PBEsol ΔSCF on r²SCAN+rVV10 geometries run on amorphous HfO2 with 6.7 OH per nm², surface O atom (bonded to Hf, and to Hf of the adsorbate; level with the adsorbate-free surface's top heavy atom) beside the adsorbed product of the step O-H* + HfCl4 → O-HfCl3* + HCl, coverage 0.84 per nm² (remark: its lab check passed, but had no case like this; one small patch, and a learned potential made the glass; the product may have lower forms) finished: binding energy Eb of the oxygen 1s level with respect to the vacuum level of the surface without adsorbates (calibrated to one measured line) = 534.80 eV, O 1s chemical shift referenced to the substrate's own O 1s line = 0.29 eV
r²SCAN ΔSCF on r²SCAN+rVV10 geometries run on α-cristobalite SiO2(101) with 4.9 single silanols per nm², surface O atom (bonded to H and Si, and to Hf of the adsorbate; level with the adsorbate-free surface's top heavy atom) beside the adsorbed product of the step O-HfI3* + H2S → O-HfI2(SH)* + HI (earlier: HfI4 binds at O-H and loses I as HI), coverage 0.61 per nm² (remark: its lab check passed, but had no case like this; the product may have lower forms) finished: binding energy Eb of the oxygen 1s level with respect to the vacuum level of the surface without adsorbates (calibrated to one measured line) = 539.44 eV, O 1s chemical shift referenced to the substrate's own O 1s line = 1.47 eV, O 1s BE shift from the substrate line (initial-state part only) = 1.49 eV, relaxation contribution to the O 1s chemical shift with respect to the substrate peak = -0.02 eV
r²SCAN ΔSCF on r²SCAN+rVV10 geometries run on bare Mo(110), O atom (in C10H14CuO4; bonded to C and Cu, and to Mo of the surface) of the adsorbed product of the step Cu(acac)2 → Cu(acac)* + acac*, coverage 0.89 per nm² (remark: its lab check passed, but had no case like this; the product may have lower forms) finished: O 1s XPS peak position on a Fermi-referenced binding-energy scale calibrated with one measured line = 531.32 eV
LAK ΔSCF on r²SCAN geometries run on (001)-oriented monoclinic HfO2 between (001)-oriented TaN electrodes, O atom (bonded to 4 Hf at 2.16 to 2.30 Å; 4.6 Å into the monoclinic HfO2(001) from the electrode's outer plane) in a stack (remark: atoms' shifts narrowly missed their lab check; one small model of the interface; the stack has a lower, rebuilt form; the oxide's binding energies are probably too high) finished: Fermi-level-referenced O 1s binding energy (calibrated with one measured line) = 531.62 eV
r²SCAN ΔSCF on r²SCAN+rVV10 geometries run on hydroxylated monoclinic ZrO2(-111), with 4.5 bridging OH per nm², surface O atom (bonded to 3 Zr, and to Hf of the adsorbate; 0.9 Å below the adsorbate-free surface's top heavy atom) beside the adsorbed product of the step O-H* + Hf(NEtMe)4 → O-Hf(NEtMe)3* + HNEtMe, coverage 0.75 per nm² (remark: its lab check passed, but had no case like this; the product may have lower forms) finished: binding energy Eb of the oxygen 1s level with respect to the vacuum level of the surface without adsorbates (calibrated to one measured line) = 534.58 eV, O 1s chemical shift referenced to the substrate's own O 1s line = -0.08 eV, O 1s BE shift from the substrate line (initial-state part only) = -0.04 eV, relaxation contribution to the O 1s chemical shift with respect to the substrate peak = -0.04 eV
HSE06 ΔSCF on r²SCAN+rVV10 geometries run on Si(100)-p(2×2) (clean, buckled dimers), O atom (bonded to 2 Si of the surface) of reacted N2O (split into N2 (with no bond to the surface) and O (on Si)), adsorbed at a surface density of 0.85 × 10¹⁴ per cm² (remark: other products may be lower) finished: binding energy Eb of the oxygen 1s level with respect to the vacuum level of the surface without adsorbates (calibrated to one measured line) = 536.15 eV
r²SCAN ΔSCF run on TiN(001)/a-HfO2/TiN(001) stack, O atom (bonded to 2 Hf at 1.99 to 2.11 Å and 1 Ti at 2.11 Å; 2.1 Å into the amorphous HfO2 from the electrode's outer plane) in a stack (remark: atoms' shifts narrowly missed their lab check; one small model of the interface; the stack has a lower, rebuilt form; the oxide's binding energies are probably too high) finished: Fermi-level-referenced O 1s binding energy (calibrated with one measured line) = 530.70 eV
r²SCAN ΔSCF on r²SCAN+rVV10 geometries run on clean amorphous InGaZnO4, surface O atom (bonded to Ga and In, and to Si of the adsorbate; 0.1 Å below the adsorbate-free surface's top heavy atom) beside intact adsorbed Si2Cl6, adsorbed at a surface density of 0.86 × 10¹⁴ per cm² (remark: its lab check passed, but had no case like this; one small patch, and a learned potential made the glass; at best metastable, as a reacted form is lower) finished: binding energy Eb of the oxygen 1s level with respect to the vacuum level of the surface without adsorbates (calibrated to one measured line) = 537.71 eV, O 1s chemical shift referenced to the substrate's own O 1s line = 1.67 eV, O 1s BE shift from the substrate line (initial-state part only) = 1.26 eV, relaxation contribution to the O 1s chemical shift with respect to the substrate peak = 0.41 eV
HSE06 ΔSCF on r²SCAN+rVV10 geometries run on a-Al2O3 (7.2 OH/nm²), surface O atom (bonded to Al, and to N of the adsorbate; 0.6 Å below the adsorbate-free surface's top heavy atom) beside reacted NH (turned into NH2 (with H from the slab, on O)), adsorbed at a surface density of 0.90 × 10¹⁴ per cm² (remark: one small patch, and a learned potential made the glass; the surface is metastable, as it has a lower form; other products may be lower) finished: binding energy Eb of the oxygen 1s level with respect to the vacuum level of the surface without adsorbates (calibrated to one measured line) = 536.88 eV, O 1s chemical shift referenced to the substrate's own O 1s line = 0.89 eV
RPBE ΔSCF on r²SCAN+rVV10 geometries run on TiN(111), with a full layer of O in the places of the next N, and H on one O in three, surface O atom (bonded to 3 Ti; 0.1 Å below the adsorbate-free surface's top heavy atom; one of 3 alike) beside reacted Sn(NMe2)4 (split into C6H20N3Sn (with H2 from the slab, with no bond to the surface) and C2H7N (with H from the slab, with no bond to the surface)), coverage 1.08 per nm² (remark: its lab check passed, but had no case like this; an idealized termination; other products may be lower) finished: O 1s XPS peak position on a Fermi-referenced binding-energy scale calibrated with one measured line = 529.95 eV